formula & method & remark & physisorption energy (negative if bound) [eV] \\
\hline
single N₂ on free-standing 1L h-BN (one molecule) with a 13-atom vacancy of the three hexagons about one B, each of the 9 rim atoms bonded to one H & rev-vdW-DF2 on r2SCAN+rVV10 geometries & r2SCAN+rVV10 missed its lab check on the few such cases measured & -0.120 \\